Calculated properties

According to r2SCAN, orthorhombic Pd4La3P4(103) (Immm) has a γ_surf of 1.13 J/m².
At the r2SCAN level, the (100) surface of AuBe5-type ZrNi5 (F-43m) shows a γ_surf of 2.37 J/m².
At the r2SCAN level, the (510) surface of Hf5O2 (C2/c) shows a γ_surf of 1.91 J/m².
At the r2SCAN+rVV10 level, orthorhombic Pb23GeO24(010) (Amm2) shows a γ_surf of 0.71 J/m².